{"formula": "N,N'-dimethylacetamidine adsorbed on α-cristobalite SiO2(101) with 4.9 single silanols per nm²", "case": "molecularly adsorbed at 0.61 per nm²", "xc": "RPBE-D3//r²SCAN+rVV10", "remark": "the same calculation in r2SCAN+rVV10 missed its lab check; at best metastable, as a reacted form is lower in r2SCAN+rVV10", "adsorbate binding energy Eb (more negative = stronger binding) [eV]": -1.15}